First-principles data

At the r2SCAN meta-GGA level, ordered K$_{0.5}$Na$_{0.5}$H$_2$N [No. 6] shows a largest normal-mode wavenumber at the simulation cell's Brillouin-zone center of 3466 1/cm.

According to SevenNet-l3i5 (machine-learned potential), ordered Cd$_{0.5}$Zn$_{0.5}$AlInO$_4$ [No. 8] has a largest normal-mode wavenumber at the simulation cell's Brillouin-zone center of 694.1 1/cm and a mixing energy relative to CdZnIn$_4$O$_8$ and CdZnAl$_4$O$_8$ in the R3m structure of 71.99 meV/atom.